Simulation summary

With DFT-r2SCAN, we obtain for the neutral mercury vacancy in Cd2HgS3 (I-4m2) (biaxially strained by +1% in the (001) plane, cell of 30 atoms) (remark: doubtful: the moment doesn't fit the electron count, so bands are partly filled on this k-mesh) a calculated maximum gap around the Fermi energy of 1.143 eV and a calculated energy gap between occupied and unoccupied states of 0.000 eV.